DFT results

We ran DFT-r2SCAN on Ca2PbZrO6 (P-1) and found that its ρ is 5.60 g/cm³, its E_compound − E_competing phases is 26 meV/atom and its energy of cohesion is 5.73 eV per atom.

We ran r2SCAN+U on MoTeO6 (P21) and found that its G is 87 GPa and its Young modulus is 191 GPa.

We ran DFT-r2SCAN on KBa3Al5SiO12Te (P2) and found that its G is 39 GPa and its Young modulus is 103 GPa.

When NiHf7Ge16O48 (P2) is calculated with DFT-HSE06, the calculated band-gap energy is 2.5 eV.

We ran r2SCAN+rVV10 on the Cs5RbPtTe2 (010) surface (Pm) (remark: may be polar) and found that its surface formation energy is 0.3 J m⁻².

We ran DFT-r2SCAN on Mn4Co5Si4 (P-43m) and found that its ρ is 6.36 g/cm³, its E_compound − E_competing phases is 210 meV/atom, its energy of cohesion is 4.50 eV per atom and its N(EF) is 0.30 per eV per atom.

We ran DFT-r2SCAN on the ordered Mg0.8Hg0.2S (132) surface (I-4) and found that its surface formation energy is 0.6 J m⁻².

We ran DFT-r2SCAN on TiCoAs (P-62m) and found that its E_form is -0.7 eV per atom.